1. ZnAl2Se4 (space group I-4): WC (remark: doubtful: it includes the strain energy of another functional's geometry) energy difference ΔE with respect to the P-42m phase -6.13 meV atom⁻¹
2. cubic ZnAl2Te4 (space group Fd-3m): DFT (LDA) energy difference ΔE with respect to the P-42m phase 24.75 meV atom⁻¹
3. rhombohedral MgAl2Se4 (space group R-3m): PET-OMat-S+D3(BJ) (machine-learned potential) energy difference ΔE with respect to the P-42m phase 2.86 meV atom⁻¹